Computed values

Q: What does TASK on r2SCAN geometries give for InGaZnO$_{4}$ (space group R3m) with 6.25% Ca substitution on the Zn sublattice (7.7×10²⁰ cm⁻³) (gallium and zinc occupying different crystal layers, neutral dopant superlattice, r2SCAN cell parameters of the undoped host, SOC excluded) (remark: not checked against measurements)?
A: The change in VBM energy due to doping, with the host atom cores as reference is -0.039 eV, the spectral weight retained by the valence band edge is 93 %, the Ca contribution to the valence band maximum is 0.3 %, the doping-induced conduction band edge shift (aligned at the host cores) is 0.045 eV, the unfolded spectral weight of the conduction band minimum is 98 % and the proportion of the CBM wavefunction residing on Ca is 0.1 %.

Q: What does harmonic transition-state theory on RPBE//rev-vdW-DF2 give for the reaction HiPr-amd* → iPr-amd* + H* on Co/Si-terminated CoSi2(110) (HiPr-amd: N,N'-diisopropylacetamidine, iPr-amd: N,N'-diisopropylacetamidinate) (remark: the reactant is unbound in this method, so this means little)?
A: The log10 of the forward rate constant in s⁻¹ at 200 °C is 9.2, the log10 of the forward rate constant in s⁻¹ at 300 °C is 10.0 and the log10 of the forward rate constant in s⁻¹ at 400 °C is 10.5.

Task: estimate the RPBE on r2SCAN+rVV10 geometries result for a shorted capacitor of tetragonal (P4mm) PbTiO3 (001) between SrO-ended SrVO3(001) electrodes (17 cation planes thick, ending in TiO2, cubic perovskite SrVO3 strained to fit the film, abrupt single-domain model) (remark: the same calculation in r2SCAN+rVV10 missed its lab check; sensitive to spin; carriers spilled into the film in r2SCAN+rVV10, so barriers and fields reflect a pinned band edge, not the interface; includes any change in the interface's bonding).
Answer: change in electron Schottky barrier height on polarization reversal (P away from minus toward the electrode) 1.21 eV

Task: estimate the r2SCAN+rVV10 result for layered hexagonal Al$_{0.67}$Sc$_{0.33}$N doped with 8.33 cat% Ga, held flat (wz (0001) in-plane lattice, ε$_{∥}$ = -3%, 1 SQS, Al$_{28}$Sc$_{16}$Ga$_{4}$N$_{48}$) (remark: the same calculation in HSE06 missed its lab check).
Answer: calculated band gap (counting any defect levels) 2.12 eV